| Compound | Symmetry | System | Theory | Remark | Work function [eV] |
|---|---|---|---|---|---|
| CoNiB | Fdd2 | (010) slab, 9.2 Å thick film | HSE06 hybrid DFT | - | 5.13 |
| ScAuIn | P-6m2 | (11-20) slab, 11.6 Å thick film | HSE06 hybrid DFT | - | 4.20 |
| CaMgNi2In4 | Amm2 | (010) slab, 6.3 Å thick film | HSE06 hybrid DFT | - | 3.73 |
| TaIrZn2 | I-4m2 | (100) surface, 10.4 Å film | HSEsol | - | 4.81 |
| Rb2NaHgF6 | I4/m | (100) slab, 9.2 Å thick film | r2SCAN+SOC | - | 7.35 |
| PdF4 | Cmce | sheet, 3 layers | rev-vdW-DF2 | - | 9.27 |
| TaMoTe4 | - | Bi at the Te position (site 2 of 4) in a sheet, 1 of 24 replaced | GGA-PBEsol | doubtful | 4.72 |
| Mo2Cr | P-3m1 | (0001) surface, 10.6 Å film | DFT-LDA | - | 3.79 |
| Zr3Ta2C5 | C2/m | (100) slab, 4.7 Å thick film | GGA-PBEsol | - | 4.69 |
| MgTi2C | P63/mmc | (10-10) slab, 13.3 Å thick film | r2SCAN meta-GGA | - | 3.18 |
| Zr2NbSe6 | - | Te at the Se position (next to 1 Nb and 2 Zr) in a sheet, 1 of 18 replaced | HSEsol | - | 5.17 |
| IrPTe | Pmn21 | (100) surface, 9.6 Å film | r2SCAN+rVV10 | - | 4.95 |